DFT results

r²SCAN gives Cu₂AlBSe₄ [I4̄] an electronic permittivity by r2SCAN of 7.82.